| Compound | Space group | System | Method | Remark | Result |
|---|---|---|---|---|---|
| NiCrBaAs2 | I-4m2 | under an applied pressure of 12 GPa | SevenNet-l3i5 (machine-learned potential) | doubtful: it relaxed to a cell whose proportions differ from the given one's by over 8% | mean atomic volume 18.0 Å3/atom |
| CsCu3O2 | P-3m1 | - | DFT (r2SCAN) | without LO-TO splitting | highest optical phonon frequency at Γ 635 cm^-1 |